According to HSE06 hybrid DFT, the Mg<sub>Co</sub> defect in tetragonal Co<sub>2</sub>ZrSi<sub>2</sub> (cobalt zirconium silicide) (I4/mmm, tetragonal) (1 out of 10) has a substitution energy of 2.34 eV.
At the DFT (PBEsol) level, trigonal Sc-Rh-Cu compound Sc<sub>3</sub>RhCu<sub>2</sub> (P-3m1, trigonal) (remark: without LO-TO splitting) shows a top optical phonon of 255 cm⁻¹.
At the r2SCAN meta-GGA level, a neutral Si-on-Ni antisite (next to 1 Si and 7 V) in V3CoNi2Si3 (P3m1) (36-atom cell) shows a mean outward shift of the defect site's first shell of neighbours of 0.062 Å and a largest shift of a host atom of 0.260 Å.
According to PET-OMat-S (machine-learned potential), triclinic Ti-Rh-Pt-Cu compound TiRhPtCu (P-1, triclinic) has a bulk modulus of 202 GPa.
At the HSEsol level, a (001) slab of monoclinic Ag-Zn-Ga compound Ag<sub>8</sub>Zn<sub>2</sub>Ga (C2/m, monoclinic) (12.2 Å thick film) shows a theoretical band gap of 0.00 eV.
According to HISS, the (001) surface of Sr2CuP2O8 (C2/m) (6.3 Å film) (remark: not the ground state) has an electron affinity of 3.11 eV.
According to r²SCAN+SOC, the In<sub>Y</sub><sup>×</sup> defect (13-fold site) in hexagonal Y-Ru-In compound Y<sub>6</sub>RuIn<sub>2</sub> (P-62m, hexagonal) (simulation box of 54 atoms) has a density of states within about 0.4 eV of the Fermi level of 1.000 states/eV per atom.
According to r2SCAN meta-GGA, the Ti<sub>Hf</sub> defect in cubic ordered Hf<sub>0.5</sub>Zr<sub>0.5</sub>Zn<sub>2</sub> (F-43m, cubic) (1 out of 4) (remark: doubtful) has a substitution energy of -1.05 eV.
At the mBEEF level, monoclinic IrBiP (iridium bismuth phosphide) (P2<sub>1</sub>/c, monoclinic) shows a theoretical band gap of 0.17 eV.
According to SevenNet-0 (machine-learned potential), hexagonal MnAl<sub>6</sub>Si<sub>2</sub> (manganese aluminum silicide) (P-62m, hexagonal) has an energy of formation of -0.09 eV per atom.
According to r2SCAN meta-GGA, the N<sub>O</sub> defect (6-fold site) in hexagonal Y<sub>2</sub>O<sub>3</sub> (P-3m1, trigonal) (1 out of 18) has a lattice constant a of 3.664 Å, a lattice constant c of 5.850 Å, a mean distance from the doped site to its 6 nearest neighbours of 2.595 Å and a change in volume per atom of 0.540 %.
According to MACE-MPA-0 (machine-learned potential), a (100) slab of tetragonal W-Pt-Ni compound WPt<sub>2</sub>Ni (I4/mmm, tetragonal) (9.5 Å thick film) has a surface energy of 2.36 J/m².
According to r2SCAN meta-GGA, Se substituting for Br (next to 3 Mn) in MnFeBr4 (R-3m) (1 in 16) has a spin polarisation near the Fermi level of -29.59 %, a net spin moment of the cell of 35.29 μB and a largest spin moment on one atom of 4.586 μB.
At the HISS level, a (110) slab of tetragonal Fe-Pt-Pd compound FePt<sub>4</sub>Pd (P4/mmm, tetragonal) (7.7 Å thick film) shows a work function of 5.25 eV.
At the DFT (PBEsol) level, orthorhombic Ag<sub>2</sub>H<sub>2</sub>F<sub>5</sub> (Immm, orthorhombic) shows a volume of 13.0 Å³ per atom.
At the DFT-LDA level, the V<sub>H</sub><sup>×</sup> defect in perovskite LiNiH<sub>3</sub> (simulation box of 40 atoms) (remark: doubtful) shows a density of states within about 0.4 eV of the Fermi level of 0.166 states/eV per atom.